DFT results

Q: What does r2SCAN give for VMnCo4GaSi (I41md)?
A: The ρ is 8.06 g/cm^3, the signed distance to the hull of all other phases (positive above) is -6 meV atom⁻¹, the cohesive energy of the solid is 4.68 eV atom⁻¹ and the DOS at the Fermi level is 0.27 per eV per atom.

Q: What does r2SCAN give for the (0001) surface plane of CrN2 (chromium dinitride) (P63/mmc) (no spin) (remark: may be polar)?
A: The surface energy per unit area is 2.9 J m⁻².